Computed values

compound  space group  theory  result
orthorhombic AuNi4In  Cmmm  PET-OMat-S (machine-learned potential)  cell volume per atom 13 Å3/atom
tetragonal WNi2  I4/mmm  MS-PBEl  heat of formation 0.0 eV/atom